DFT results

TM gives Mo3WS12 (P4) (remark: doubtful: it includes the strain energy of another functional's geometry) a formation energy of -0.3 eV/atom.
BEEF-vdW gives Zn6S3Se2Te (P-4m2) a computed band gap of 0.9 eV.
WC predicts that TiIrP (F-43m, cubic) has a formation energy of -0.9 eV/atom.
PBEsol gives MnW2Co3Pt3Ni3 (P-1, triclinic) (remark: doubtful: it relaxed to a cell whose proportions differ from the given one's by over 8%) a net magnetic moment of 0.4 μB/atom.
r²SCAN predicts that SnPbGe4S2Te4 (Cm, monoclinic) ((001)-plane biaxial strain: -1.5%) has an energy relative to the unstrained cell of 1.766 meV/atom and a mean in-plane stress, positive in tension of -0.665 GPa.
r²SCAN predicts that In2B3As4Sb (Cm, monoclinic) (remark: doubtful: the gap is so narrow that the bands may be crossed or inverted) has a computed band gap of 0.0 eV.
r2SCAN+rVV10 predicts that NaInZrSe3 (P21/m, monoclinic) has a formation energy of -1.2 eV/atom.
PET-OMat-S (machine-learned potential) gives Ni2AuGa (P4/mmm, tetragonal) ((001) biaxial strain, ε∥ = +2.4%, ε⊥ = 0) a lowest optical phonon at the zone centre (negative if imaginary) of 76.31 cm⁻¹.
r²SCAN gives ordered NbAs0.25P0.75 (Pmm2, orthorhombic) ((001) biaxial strain, ε∥ = -4.5%, ε⊥ = 0) a density of states within about 0.2 eV of the Fermi level of 0.153 states/eV per atom, an energy relative to the unstrained cell of 110.6 meV/atom and a mean in-plane stress, positive in tension of -26.53 GPa.
sX-LDA predicts that BeZn2Se3 (P3m1, trigonal) has a computed smallest direct gap of 2.857 eV.
vdW-DF3-opt1 gives CaSnPb3S5 (Imm2, orthorhombic) (remark: doubtful: it includes the strain energy of another functional's geometry) a formation energy of -1.0 eV/atom.
PBEsol gives Ta9Sn2Pb (C2/m, monoclinic) ((100) biaxial strain, ε∥ = -3.6%, ε⊥ = 0) a lowest optical phonon at the zone centre (negative if imaginary) of -28.46 cm⁻¹.
GW (G0W0@HSE06) predicts that InAlAsSb (Pmm2, orthorhombic) ((100)-plane biaxial strain: -3.6%) has a computed band gap of 1.2 eV.
PBEsol gives Ba2AlGa3O8 (P1, triclinic) (remark: doubtful: the cell and its end members may not have kept one structure) an energy of mixing from BaAl2O4 and BaGa2O4 in the C2 structure of 4.223 meV/atom.
PBEsol predicts that ordered Mg0.25Cd0.75Te (P3m1, trigonal) (remark: doubtful) has a lattice thermal conductivity along the c axis at 300 K of 3.752 W/(m K).
HSE06 gives LaYIn2O6 (Pmn21, orthorhombic) a volume of 13 Å³/atom.